DFT results

We ran DFT-PBEsol on a neutral F interstitial in PbReF6 (R-3) (32-atom cell, from the pure elements) and found that its E_form is -2.35 eV.
We ran r2SCAN+D3(BJ) on InGaSSe (No. 156) and found that its orientationally averaged effective hole mass (harmonic average) is 0.367 m0.
When the (010) In₄AlAs₃Sb₂ surface (No. 8) (4.4 Å film) is calculated with r2SCAN+D4, the EA is 3.61 eV.
We ran hybrid DFT (HSE06) on the (110) surface of Zr4NbPd3 (P4/mmm) (4.8 Å film) and found that its calculated bandgap energy is 0.00 eV.
When the (100) U₂Pd₂Sn surface (No. 127) (11.2 Å film) is calculated with PET-OMat-S (machine-learned potential), the surface formation energy is 1.25 J/m².
We ran DFT-PBEsol on the (100) AlB₂N₂P surface (No. 119) (8.9 Å film) and found that its surface formation energy is 1.47 J/m².
When a Mg_Fe center in L12 FePt₃ (1 in 8) is calculated with PBEsol+DMFT (remark: not the ground state), the largest lasting magnetic moment of any d shell in the paramagnetic regime is 2.889 μB and the largest instantaneous d-electron local moment is 3.032 μB.
When As substituting for N (site 3 of 7) in Sc4In3N7 (Imm2) (1 in 14) is calculated with r2SCANh, the calculated largest Eg near the Fermi energy is 1.309 eV and the calculated ε(lowest unoccupied) − ε(highest occupied) is 1.309 eV.
We ran hybrid DFT (HSE06) on a Hf_Ti center in TiNb₄WC₄ (No. 2) (1 in 4) and found that its DOS within ~0.4 eV of EF is 0.313 states/eV per atom.
When the (110) Mg₂Y₃In surface (No. 123) (10.6 Å film) is calculated with DFT (r2SCAN), the calculated bandgap energy is 0.00 eV.
When Pd substituting for Cu (next to 4 Al and 8 Cu) in Cu5Al4 (I4/mmm) (1 in 15) is calculated with AM05, the DOS within ~0.4 eV of EF is 0.266 states/eV per atom.
We ran DFT (r2SCAN) on a neutral Y_Ag center in Y₂Pd₅Ag (No. 139) (32-atom cell) and found that its mean radial displacement of the defect's first coordination shell (positive outward) is 0.057 angstrom and its greatest distance moved by any host atom is 0.150 angstrom.
When the (100) alpha-tellurium dioxide surface (9.7 Å film) is calculated with mBEEF, the EA is 2.97 eV.
We ran rev-vdW-DF2 on an isolated sheet of TlCdFBr₂ (No. 11) (2 layers) and found that its VBM depth below vacuum is 6.71 eV.
We ran DFT (r2SCAN) on the (001) surface of TaNb2W8 (C2/m) (6.9 Å film) and found that its calculated bandgap energy is 0.00 eV.
When a Si_In center in MgLaZnIn₂ (No. 119) (1 in 10) is calculated with DFT (r2SCAN), the DOS within ~0.4 eV of EF is 0.305 states/eV per atom.
We ran DFT-PBEsol on the (100) IrSn₄ surface (No. 125) (6.3 Å film) and found that its DOS within ~0.2 eV of EF is 0.539 states/eV per atom.
We ran DFT-PBEsol on the (112̄0) Ga₄AlPSb₄ surface (No. 160) (6.4 Å film) and found that its EA is 4.79 eV.
When CsK₃Sc₄Te₈ (No. 44) is calculated with PET-OMat-S (machine-learned potential), the G_Hill is 16.84 GPa, the aggregate Young's modulus Y (VRH) is 42.36 GPa, the ω_max(Γ) of the simulation cell is 233.7 cm^-1, the mixing enthalpy with respect to P63/mmc CsScTe₂ and P63/mmc KScTe₂ is 4.663 meV per atom, the isotropic Poisson ratio (VRH) is 0.258 and the longitudinal sound speed in the polycrystalline material is 3.415 km s⁻¹.
When Cd3SSe2 (P3m1) is calculated with B3LYP, the calculated largest Eg near the Fermi energy is 1.824 eV and the calculated ε(lowest unoccupied) − ε(highest occupied) is 1.824 eV.
We ran DFT (r2SCAN) on a neutral H interstitial in Rh3Ge2 (P-3m1) (30-atom cell, Ge-rich) (remark: doubtful) and found that its E_form is 0.50 eV.
We ran DFT-PBEsol on the (112̄0) K₂PbSnAs₂ surface (No. 156) (6.3 Å film) and found that its surface formation energy is 0.39 J/m².
We ran hybrid DFT (HSE06) on ZnCo₁₁Al₆Si₁₂ (No. 157) and found that its DOS within ~0.4 eV of EF is 0.161 states/eV per atom.
When Sn substituting for Al (site 2 of 3) in InAl3P3As (P1) (1 in 12) is calculated with DFT (r2SCAN), the energy of substitution is 2.33 eV.